PBEsol predicts that ordered Hf0.5Zr0.5GeO4 (I-4) has a formation energy of -2.66 eV/atom.
PBE+D3(BJ) predicts that Y2C2IBr (Cm) has a formation energy of -1.17 eV/atom.
rSCAN predicts that Li6VBr2Cl6 (Fm-3m) (remark: doubtful: it includes the strain energy of another functional's geometry) has a formation energy of -1.93 eV/atom.
BLYP+D3(BJ) gives Ga3As2Sb (Imm2) (remark: doubtful: it includes the strain energy of another functional's geometry) a formation energy of -0.27 eV/atom.
PET-OMat-S (machine-learned potential) predicts that ZrTa2C3 (Immm) has a formation energy of -0.77 eV/atom.
PET-OMat-S (machine-learned potential) gives ordered Ga0.5Al0.5P (R3m) a formation energy of -0.52 eV/atom.
optB88-vdW predicts that a nanosheet of NbSe2 (P63/mmc) (1 layer) has a formation energy of -0.79 eV/atom.
SevenNet-0 (machine-learned potential) predicts that Ni2PI (Cm) has a formation energy of -0.26 eV/atom.
PBEsol gives InSc2Y2N5 (I4/mmm) a formation energy of -1.49 eV/atom.
PBEsol gives HfZrGeSiO8 (I-4) a formation energy of -2.97 eV/atom.
PBE gives ordered Al1.5In0.5NAs (P3m1) a formation energy of -0.35 eV/atom.
r2SCAN+D4 predicts that ordered CsMgBr1.5I1.5 (Pm) (remark: doubtful: it includes the strain energy of another functional's geometry) has a formation energy of -1.87 eV/atom.